cubic AlLu (space group #221) was studied in HSEsol, where its volume equals 21.3 Å3/atom.